Calculated properties

AM05 gives HfGeO4 [I-4m2, #119] a mean electronic relative permittivity of 4.153, a long-wavelength refractive index (mean over directions) of 2.038 and a birefringence (extraordinary less ordinary index) of 0.015.

GGA-PBEsol gives CdGa2SiO6 [R3, #146] a mean electronic relative permittivity of 4.366, a long-wavelength refractive index (mean over directions) of 2.090 and a birefringence (extraordinary less ordinary index) of -0.020.

AK13 gives ScCu3Al2O6 [P-3m1, #164] a mean electronic relative permittivity of 5.142, a long-wavelength refractive index (mean over directions) of 2.268 and a birefringence (extraordinary less ordinary index) of -0.276.

LDA predicts that GaNbO4 [F-43m, #216] (+1.5% uniaxial strain along [110]) has a mean electronic relative permittivity of 2.461 and a long-wavelength refractive index (mean over directions) of 1.569.

r2SCAN+D3(BJ) gives K2NaH2F [Cm, #8] (-1.2% biaxial strain in the (001) plane) a mean electronic relative permittivity of 2.429 and a long-wavelength refractive index (mean over directions) of 1.558.

GGA-PBEsol gives Sc2SbAsSe6 [Pm] (remark: doubtful) a mean electronic relative permittivity of 14.58 and a long-wavelength refractive index (mean over directions) of 3.818.

AM05 gives BaPbZr2O6 [Imm2] a mean electronic relative permittivity of 5.415 and a long-wavelength refractive index (mean over directions) of 2.327.

SOGGA11 gives SrMoSe4 [I41/a, #88] (remark: doubtful) a mean electronic relative permittivity of 8.362 and a long-wavelength refractive index (mean over directions) of 2.892.

LDA gives Si2CN4 [Aea2] (+1% biaxial strain in the (001) plane) a mean electronic relative permittivity of 3.565 and a long-wavelength refractive index (mean over directions) of 1.888.

r²SCAN gives SrSi2 [Pnma, #62] (remark: doubtful) a mean electronic relative permittivity of 11.66 and a long-wavelength refractive index (mean over directions) of 3.415.

r2SCAN+D4 predicts that ZnBe4S2Se3 [Imm2, #44] has a mean electronic relative permittivity of 5.496 and a long-wavelength refractive index (mean over directions) of 2.344.

GGA-PBEsol gives KLiMg2As2 [P4mm, #99] (remark: doubtful) a mean electronic relative permittivity of 7.685 and a long-wavelength refractive index (mean over directions) of 2.772.

LDA predicts that CaMgS2 [Cmcm, #63] has a mean electronic relative permittivity of 5.109 and a long-wavelength refractive index (mean over directions) of 2.260.

LDA+U predicts that BeZn3Se2Te2 [Pmm2, #25] has a mean electronic relative permittivity of 7.629 and a long-wavelength refractive index (mean over directions) of 2.762.

HLE16 gives KLiIn2Se4 [I-4, #82] a mean electronic relative permittivity of 4.349 and a long-wavelength refractive index (mean over directions) of 2.086.

GGA-PBEsol gives KBrF [I4/mmm, #139] a mean electronic relative permittivity of 2.854, a long-wavelength refractive index (mean over directions) of 1.689 and a birefringence (extraordinary less ordinary index) of 0.431.

GGA-PBEsol predicts that Sc2GeSe4 [Fd-3m, #227] (remark: doubtful) has a mean electronic relative permittivity of 16.74, a mean lattice thermal conductivity at 300 K of 1.873 W/(m K), a mean lattice thermal conductivity at 300 K with a single isotope of each element of 1.888 W/(m K) and a long-wavelength refractive index (mean over directions) of 4.091.

GGA-PBEsol predicts that Zr2Pt2AlSb [I-42d, #122] (remark: doubtful) has a mean electronic relative permittivity of 17.51 and a long-wavelength refractive index (mean over directions) of 4.184.

GGA-PBEsol gives Cs2K2Cd2Te3Se [C2, #5] (remark: doubtful) a mean electronic relative permittivity of 6.539 and a long-wavelength refractive index (mean over directions) of 2.557.

GGA-PBEsol gives Cd2MgBeS2Se2 [Pm] a mean electronic relative permittivity of 5.891 and a long-wavelength refractive index (mean over directions) of 2.427.

GGA-PBEsol gives CsCu2BiCl6 [R-3, #148] (at 1.5 GPa) a mean electronic relative permittivity of 3.776, a long-wavelength refractive index (mean over directions) of 1.943 and a birefringence (extraordinary less ordinary index) of -0.342.

r²SCAN gives ordered Cd0.8Mg0.2Se [I-4m2, #119] (on the lattice of Cd4MgS5) a mean electronic relative permittivity of 5.859 and a long-wavelength refractive index (mean over directions) of 2.421.

r2SCAN+D3(BJ)-ATM predicts that Ca2V2O7 [P-1, #2] (-1% biaxial strain in the (001) plane) has a mean electronic relative permittivity of 3.802 and a long-wavelength refractive index (mean over directions) of 1.950.

r²SCAN predicts that RbLiCdSeS [C2221, #20] has a mean electronic relative permittivity of 4.332 and a long-wavelength refractive index (mean over directions) of 2.081.

r²SCAN predicts that Mg2InSbN4 [Pmn21, #31] has a mean electronic relative permittivity of 5.463 and a long-wavelength refractive index (mean over directions) of 2.337.

GGA-PBEsol predicts that Pb2CdS3 [Immm] (+1.5% biaxial strain in the (001) plane) (remark: doubtful) has a mean electronic relative permittivity of 14.30 and a long-wavelength refractive index (mean over directions) of 3.782.

GGA-PBEsol gives LuAu2GaS4 [I-4, #82] (remark: doubtful) a mean electronic relative permittivity of 8.883 and a long-wavelength refractive index (mean over directions) of 2.981.

r²SCAN gives ordered Mo0.75W0.25O3 [P1, #1] a mean electronic relative permittivity of 5.421 and a long-wavelength refractive index (mean over directions) of 2.328.

AK13 gives NaAg3ZrSe4 [P-43m, #215] a mean electronic relative permittivity of 4.604, a long-wavelength refractive index (mean over directions) of 2.146 and a birefringence (extraordinary less ordinary index) of 0.000.

LDA predicts that Rb2LiInF6 [Fm-3m, #225] has a mean electronic relative permittivity of 2.320, a long-wavelength refractive index (mean over directions) of 1.523 and a birefringence (extraordinary less ordinary index) of 0.000.

GGA-PBEsol gives LiAgAlGaS4 [I-4] a mean electronic relative permittivity of 5.633, a long-wavelength refractive index (mean over directions) of 2.373 and a birefringence (extraordinary less ordinary index) of 0.030.

GGA-PBEsol gives KMgCdInSe2S2 [C2, #5] a mean electronic relative permittivity of 5.421 and a long-wavelength refractive index (mean over directions) of 2.328.